Crystal; Symmetry; Method; Remark; ΔE_mix vs. I4/mmm Y4CSb2 and I4/mmm Y4CBi2 [meV/atom]
Y8C2Bi3Sb; Amm2; HSEsol+SOC; doubtful: it includes the strain energy of another functional's geometry; 0.498